According to r2SCAN+rVV10, Hf(CN₂)₂ (C2/c, no. 15) has a minimum optical phonon frequency at q = 0 of 99 cm-1 and a highest Γ-point phonon frequency including LO–TO splitting of 2300 cm-1.

According to r2SCAN+rVV10, NaSnBr3 (P31c) has a minimum optical phonon frequency at q = 0 of 24 cm-1, a highest Γ-point phonon frequency including LO–TO splitting of 199 cm-1 and an average polar-mode frequency ⟨ω⟩ of 34 cm-1.

At the r2SCAN+rVV10 level, K3NaAu2P2 (P21/m) shows a minimum optical phonon frequency at q = 0 of 29 cm-1 and a highest Γ-point phonon frequency including LO–TO splitting of 336 cm-1.

At the r2SCAN+rVV10 level, Al2TaO4(PO4) (P2221) shows a minimum optical phonon frequency at q = 0 of -47 cm-1 and a highest Γ-point phonon frequency including LO–TO splitting of 1181 cm-1.

According to r2SCAN+rVV10, LiPb₂Br₅ (I4/mcm, no. 140) has a minimum optical phonon frequency at q = 0 of -12 cm-1 and a highest Γ-point phonon frequency including LO–TO splitting of 412 cm-1.

According to r2SCAN+D4, HfNF (Pmmn, no. 59) has a minimum optical phonon frequency at q = 0 of 95 cm-1, a highest Γ-point phonon frequency including LO–TO splitting of 776 cm-1 and a smallest eigenvalue of the total (electronic + ionic) static dielectric tensor of 6.51.

According to r²SCAN, La₂Ga₂I (P6̄m2, no. 187) has a minimum optical phonon frequency at q = 0 of -18 cm-1 and a maximum zone-center phonon frequency without the nonanalytic correction of 257 cm-1.

According to r2SCAN+rVV10, SbSCl (Pnma) has a minimum optical phonon frequency at q = 0 of 15 cm-1, a highest Γ-point phonon frequency including LO–TO splitting of 338 cm-1 and an average polar-mode frequency ⟨ω⟩ of 21 cm-1.

According to r2SCAN+rVV10, BaAc₂Te₄ (I4̄2d, no. 122) has a minimum optical phonon frequency at q = 0 of 54 cm-1 and a highest Γ-point phonon frequency including LO–TO splitting of 148 cm-1.

At the LDA level, ScVC2 (P-6m2) shows a minimum optical phonon frequency at q = 0 of 290 cm-1 and a maximum zone-center phonon frequency without the nonanalytic correction of 765 cm-1.

At the r2SCAN+rVV10 level, Ti₂(CN₂)N₂ (P3̄m1, no. 164) shows a minimum optical phonon frequency at q = 0 of 169 cm-1 and a highest Γ-point phonon frequency including LO–TO splitting of 2231 cm-1.

At the r2SCAN+rVV10 level, TlAlS₂ (C2/c, no. 15) shows a minimum optical phonon frequency at q = 0 of 18 cm-1 and a highest Γ-point phonon frequency including LO–TO splitting of 509 cm-1.

At the r2SCAN+rVV10 level, Cs₂LiAlF₆ (P3̄m1, no. 164) shows a minimum optical phonon frequency at q = 0 of 53 cm-1 and a highest Γ-point phonon frequency including LO–TO splitting of 706 cm-1.

According to r2SCAN+rVV10, ordered ZnGe₀.₅Si₀.₅Sb₂ (I4̄, no. 82) has a minimum optical phonon frequency at q = 0 of 55 cm-1 and a highest Γ-point phonon frequency including LO–TO splitting of 338 cm-1.

According to r2SCAN+rVV10, Rb₃Au₃Sb₂ (R3̄m, no. 166) has a minimum optical phonon frequency at q = 0 of 29 cm-1 and a highest Γ-point phonon frequency including LO–TO splitting of 195 cm-1.

At the r2SCAN+rVV10 level, BaCuBr₃ (Cc, no. 9) shows a minimum optical phonon frequency at q = 0 of 35 cm-1, a highest Γ-point phonon frequency including LO–TO splitting of 241 cm-1 and an average polar-mode frequency ⟨ω⟩ of 77 cm-1.

At the r2SCAN+rVV10 level, Tl₃SbTe₃ (P1, no. 1) shows a minimum optical phonon frequency at q = 0 of 28 cm-1 and a highest Γ-point phonon frequency including LO–TO splitting of 171 cm-1.

At the r2SCAN+rVV10 level, LiCuZrS₃ (Cmc2₁, no. 36) shows a minimum optical phonon frequency at q = 0 of 62 cm-1, a highest Γ-point phonon frequency including LO–TO splitting of 365 cm-1 and an average polar-mode frequency ⟨ω⟩ of 82 cm-1.

According to r2SCAN+rVV10, Na2PtS2 (Immm) has a minimum optical phonon frequency at q = 0 of 99 cm-1 and a highest Γ-point phonon frequency including LO–TO splitting of 361 cm-1.

At the r2SCAN+D4 level, Pt3P2S8 (P-3m1) shows a minimum optical phonon frequency at q = 0 of 72 cm-1, a highest Γ-point phonon frequency including LO–TO splitting of 762 cm-1 and a smallest eigenvalue of the total (electronic + ionic) static dielectric tensor of 6.26.

At the r2SCAN+rVV10 level, Cs2SnS3 (Cmcm) shows a minimum optical phonon frequency at q = 0 of 15 cm-1 and a highest Γ-point phonon frequency including LO–TO splitting of 385 cm-1.

According to r2SCAN+rVV10, CsCuTe (P6₃/mmc, no. 194) has a minimum optical phonon frequency at q = 0 of 41 cm-1 and a highest Γ-point phonon frequency including LO–TO splitting of 185 cm-1.

According to r2SCAN+rVV10, tetradymite-type Bi₂TeSe₂ has a minimum optical phonon frequency at q = 0 of 42 cm-1, a highest Γ-point phonon frequency including LO–TO splitting of 171 cm-1 and an average polar-mode frequency ⟨ω⟩ of 68 cm-1.

According to r2SCAN+rVV10, NaBeBO3 (Cc) has a minimum optical phonon frequency at q = 0 of 68 cm-1 and a highest Γ-point phonon frequency including LO–TO splitting of 1405 cm-1.

At the r2SCAN+rVV10 level, RbGeI₃ (Cc, no. 9) shows a minimum optical phonon frequency at q = 0 of 28 cm-1, a highest Γ-point phonon frequency including LO–TO splitting of 173 cm-1 and an average polar-mode frequency ⟨ω⟩ of 74 cm-1.

At the r2SCAN+D4 level, CuAuH₂S₂ (Cmme, no. 67) shows a minimum optical phonon frequency at q = 0 of -55 cm-1 and a highest Γ-point phonon frequency including LO–TO splitting of 2560 cm-1.

At the r2SCAN+D4 level, LaSCl (P4/nmm, no. 129) shows a minimum optical phonon frequency at q = 0 of 77 cm-1, a highest Γ-point phonon frequency including LO–TO splitting of 305 cm-1 and a smallest eigenvalue of the total (electronic + ionic) static dielectric tensor of 10.66.

According to r2SCAN+rVV10, Li₂PtN₂ (P3̄m1, no. 164) has a minimum optical phonon frequency at q = 0 of 351 cm-1 and a highest Γ-point phonon frequency including LO–TO splitting of 676 cm-1.

According to r2SCAN+rVV10, KBF₄ (I4̄2m, no. 121) has a minimum optical phonon frequency at q = 0 of 57 cm-1 and a highest Γ-point phonon frequency including LO–TO splitting of 1139 cm-1.

According to r2SCAN+rVV10, RbAu₃Se₂ (P3̄m1, no. 164) has a minimum optical phonon frequency at q = 0 of 41 cm-1 and a highest Γ-point phonon frequency including LO–TO splitting of 248 cm-1.

According to r2SCAN+rVV10, NaIrS₂ (P3̄m1, no. 164) has a minimum optical phonon frequency at q = 0 of 131 cm-1 and a highest Γ-point phonon frequency including LO–TO splitting of 349 cm-1.

According to r2SCAN+rVV10, AgPbBr₃ (R3c, no. 161) has a minimum optical phonon frequency at q = 0 of 35 cm-1, a highest Γ-point phonon frequency including LO–TO splitting of 145 cm-1 and an average polar-mode frequency ⟨ω⟩ of 68 cm-1.